## SiHCl2(ads) on Si-terminated t-MoSi2(112) (Br precoverage = 6.5 nm⁻²), in-plane cell area 1.24 nm²
RPBE//rev-vdW-DF2 results
remark: the same calculation in rev-vdW-DF2 missed its lab check on clean surfaces; the surface itself rearranges; the layer rearranges into a higher form than its reference, and a lower one may exist; an adsorbed state may be short-lived; the layer has a lower arrangement that the search missed
ΔΔE_ads vs. clean surface (positive = weaker binding): 1.89 eV

## Ge (space group Fd-3m), cleavage through a sheet of P on Ge sites in the (111) plane, 1.79 P per nm² or 1 per 4 primitive cells of the plane, neutral cell, cut between atomic planes 2.46 Å apart, with P in the crystal before cleaving
r²SCAN results
remark: estimated from the stress that remains
length increase ΔL perpendicular to the sheet: 0.02 Å

## amorphous oxide of In and Ga in the atomic ratio 3:1, O atom (of a hydroxyl; neighbours In at 2.21 Å (which has 5 O), In at 2.24 Å (6 O), In at 2.25 Å (6 O); H at 0.970 Å; 0.97 Å from the defect) at an O vacancy holding two H (charge +2; as one H on metal and a hydroxyl; the missing O was bonded to 3 In and 1 Ga; nearest metals In at 2.1 Å, Ga at 2.2 Å, In at 2.2 Å, In at 2.5 Å and In at 3.4 Å)
LAK on r²SCAN geometries results
remark: such values missed their lab check; a learned potential made the glass
¹⁷O quadrupole coupling constant (C_Q): -6.61 MHz
quadrupolar asymmetry parameter ηQ: 0.36

## B-N bond hydrolysis (aq) of the BN cluster model B(NH2)(OH)-NHB(NH2)2, associative pathway in pure water, 3 extra explicit H2O
PBE0-D3(BJ)/SMD//B3LYP-D4 results
remark: this method missed its lab check; the change with temperature is unreliable
log10 of the per-bond transition state theory rate in s⁻¹ at 80 °C in pure H2O: 0.6
log10 of the per-bond transition state theory rate in s⁻¹ at 160 °C in pure H2O: 1.0

## aqueous SiF3-NHSi(CH3)3 + OH⁻ reaction (Si–N cleavage, SiCN cluster model), microsolvated by 3 extra waters, 1 mol/L etchant, associative route
LC-ωPBE-D3(BJ)/SMD//B3LYP-D4 results
remark: this method missed its lab check
Gibbs energy change ΔG for forming the prereaction complex from the separated reactants at 25 °C: 35.2 kJ mol⁻¹
Gibbs free energy of the first transition state (Si-O bond formation and H transfer) relative to the separated reactants at 25 °C: 37.7 kJ mol⁻¹
free-energy difference at 25 °C (first intermediate, an adduct, minus separated reactants): -59.0 kJ mol⁻¹
TS2 free energy referenced to the free reactants (H-transfer step, T = 25 °C): -13.9 kJ mol⁻¹
second-intermediate free energy referenced to the free reactants (adduct, 25 °C): -19.1 kJ mol⁻¹
ΔG(INT3, adduct) vs. separated reactants at 25 °C: -38.6 kJ mol⁻¹

## conversion of TiI4* + Si* to TiI3* + SiI* over Ti5Si3(0001) with a mixed Si–Ti termination
rev-vdW-DF2 results
remark: this method puts whole depositions too far uphill; the program warned about an electronic state
reaction energy for separately adsorbed reactants and products: -0.79 eV

## reaction Mo((CH3)3CN)Cl2* → Mo((CH3)3CN)Cl* + Cl* on Mo(110)
harmonic transition-state theory on rev-vdW-DF2 results
remark: this method missed its lab check on barriers; no saddle, as the path falls straight to the products
log10 of the reverse rate coefficient in s⁻¹ per surface site at 300 °C, for unit coverages of the reacting species: 6.6

## one Ta atom on free-standing monolayer 1H-MoS2 with two S vacancies, one in each face and as close as they can be, at 2% biaxial tension, where it lands
r²SCAN+rVV10 results
net atomic charge of Ta from Bader analysis: 0.86 e
Hirshfeld moment on Ta: 0.01 μ_B
spin moment of the whole cell (N↑ − N↓): 1 μ_B
nearest-neighbor Ta–Mo distance: 2.50 Å
nearest-neighbor Ta–S distance: 2.69 Å

## amorphous oxide of In and Ga in the atomic ratio 1:5, Ga atom (bonded to 4 O; 2.24 Å from the defect) at an O vacancy (charge +2; the missing O was bonded to 3 Ga; nearest metals Ga at 1.4 Å, Ga at 2.2 Å, Ga at 2.4 Å, Ga at 3.4 Å and Ga at 3.5 Å)
r²SCAN results
remark: not checked against measurements; a learned potential made the glass; the structure isn't a minimum in HSE06; includes a lasting rearrangement of the glass; without the cell's charged background, about 0.2 eV higher per unit of positive charge; with the core hole its sign may differ
Ga 1s binding energy shift in the initial-state approximation, relative to the Ga mean in the pristine film: 0.39 eV
defect-induced initial-state shift in the Ga 1s binding energy of the same atom: 0.36 eV

## HCOOH* → CHOH* + O* on Ru(10-15) precovered with 5.9 C2H5/nm², in-plane cell area 1.35 nm²
rev-vdW-DF2 results
remark: not checked against measurements; the layer rearranges into a higher form than its reference, and a lower one may exist; the layer rearranges into a lower form than its reference; the layer has a lower arrangement that the search missed; the search may have missed a lower arrangement of the layer
reaction energy for separately adsorbed reactants and products: -0.59 eV

## the gas-phase ligand exchange Sc(Me-amd)3 + AlH3 → ScH(Me-amd)2 + AlH2(Me-amd), Me-amd: N,N'-dimethylacetamidinate
r²SCAN-D4//ωB97X-D3(BJ) results
remark: not checked against measurements
enthalpy of reaction at 298 K: -9.9 kJ mol⁻¹

## m-HfO2, pair made of a silicon-for-hafnium substitution and a tungsten-for-hafnium substitution (Si_{Hf}–W_{Hf}), charge 0, spin 1, about C1 symmetry, nucleus: O with 1 W at 2.03 Å and 2 Hf at 2.03 to 2.12 Å, 2.03 Å from the atom with the most spin
HSE06 results
¹⁷O A_iso: 2.07 MHz
¹⁷O anisotropic hfi parameter (A∥ − a)/2: -2.65 MHz
¹⁷O quadrupole coupling constant: -3.01 MHz
electric field gradient asymmetry parameter: 0.29
Voronoi atomic spin population ρ: 0.076 electrons
site-projected net spin of p character (PAW sphere): 0.024 electrons